DFT results

Compound, Space group, Case, Method, Result
4H-SiC, -, "W-on-C substitution (W_C), at the 2b Wyckoff position with 4 Si nearest neighbours, average distance 1.88 Å", DFT (r2SCAN), "distance from the W atom to its nearest neighbour, C (charge +3) 2.17 Å; displacement of the W atom from the lattice site (charge +3) 1.59 Å; distance from the W atom to its nearest neighbour, C (charge +2) 2.22 Å; displacement of the W atom from the lattice site (charge +2) 1.53 Å; distance from the W atom to its nearest neighbour, Si (charge +1) 2.23 Å; displacement of the W atom from the lattice site (charge +1) 1.12 Å"
C, Fd-3m, W interstitial (W_i), DFT (r2SCAN), "distance from the W atom to its nearest neighbour, C (charge +2) 1.84 Å; distance from the W atom to its nearest neighbour, C (charge +1) 1.83 Å; distance from the W atom to its nearest neighbour, C (charge 0) 1.76 Å; distance from the W atom to its nearest neighbour, C (charge -1) 1.88 Å"